| Formula | Case | Method | Remark | Isotropic part of the ²⁹Si hyperfine tensor [MHz] | Silicon-29 dipolar hyperfine coupling constant (A∥ − A_iso)/2 [MHz] |
|---|---|---|---|---|---|
| silicon | substitutional Au atom paired with an interstitial H atom, charge 0, spin 1, about Cs symmetry, nucleus: Si with 3 Si at 2.33 to 2.35 Å and 1 Au at 2.36 Å, 2.36 Å from the atom with the most spin | r2SCAN on HSE06 geometries | the ground state is unsure; the isotropic part lacks core polarization | -11.9 | -5.48 |